Simulation summary

Q: What does r2SCAN molecular dynamics give for the recoil ejection of Ni from the surface of adsorbate-free Ni(110) (E_recoil = 5.728 eV, directed along the outward normal, on the topmost Ni (7 Ni–Ni bonds to the slab), A_cell = 0.68 nm², T = 0 K, single run)?
A: The force pulling the Ni atom back toward the surface at 143.95 fs is 0.45 eV/Å.